First-principles data

1. amorphous Al2O3 with 7.2 OH per nm², reaction MoCl5 → MoCl4* + Cl* at a full inhibitor layer of (dimethylamino)dimethyl(octyl)silane (bound by SiMe2(nOct)(NMe2) + H* → SiC10H23* + C2H7N; 2.7 per nm²), less one molecule per cell,, 1.11 nm² cell: optB88-vdW//r2SCAN+rVV10 (remark: not checked against measurements; energies may be too low, as the slab itself rearranged; in the adsorbed product the ligand only bridges to the surface; one patch of a glass that a learned potential made; the slab has a lower form) reaction energy from the separated reactants to the adsorbed products -1.01 eV
2. ruthenium monoaluminide (RuAl) in Pm$\bar{3}$m, (5 5 $\bar{1}$) facet, unreconstructed, vicinal to (110), most stable step-edge termination (PBEsol, mid-range chemical potentials), lowest-coordinated atom 7-fold Al, excess of 0.5 Al atoms per period relative to bulk plus terraces: PBEsol (remark: not checked against measurements) electron work function 4.75 eV